Hf5Mo [Cmmm]; DFT (PBEsol); mean atomic volume 20.4 Å^3/atom
AlInMg₆ [Amm2, #38]; DFT-LDA; mean atomic volume 20.8 Å^3/atom
Fe₅Ge [P3̄m1, #164]; DFT-LDA; mean atomic volume 10.8 Å^3/atom
AgSe₄Sr₂Y [P2/m, #10]; DFT-LDA; mean atomic volume 25.5 Å^3/atom
MgCuZn2 [P4/mmm]; PET-OMAD-S (machine-learned potential); mean atomic volume 14.4 Å^3/atom
Al₂NbTi₃ [P3̄m1, #164]; r2SCAN meta-GGA; mean atomic volume 16.6 Å^3/atom
Br₂CdClCs [P2₁/m, #11]; r2SCAN meta-GGA; mean atomic volume 35.0 Å^3/atom
Cl₆CsSb [R3̄, #148]; DFT-LDA; mean atomic volume 26.6 Å^3/atom
Br₂CoF₂K₂ [C2/m, #12]; CHGNet 0.3.0 (machine-learned potential); mean atomic volume 23.5 Å^3/atom
LiTe₂V [P6₃/mmc, #194], biaxially strained by -1% in the (0001) plane; BEEF-vdW; mean atomic volume 21.6 Å^3/atom
CaIInO₆ [P312, #149]; r2SCAN+D3(BJ)-ATM; mean atomic volume 13.5 Å^3/atom
Rb2NaZnF6 [Fm-3m]; PET-MAD-S 1.6 (machine-learned potential); mean atomic volume 14.8 Å^3/atom
Ga5PSb4 [I-4]; r2SCAN meta-GGA; mean atomic volume 26.8 Å^3/atom
Ge₃S₂Se₂Sn [R3m, #160], biaxially strained by -1% in the (0001) plane; DFT (PBEsol); mean atomic volume 21.5 Å^3/atom
AuCaSbSr [F4̄3m, #216]; MACE-MPA-0 (machine-learned potential); mean atomic volume 29.0 Å^3/atom
AgCsSe₂Zn [I4̄m2, #119]; HSE06 hybrid DFT; mean atomic volume 27.7 Å^3/atom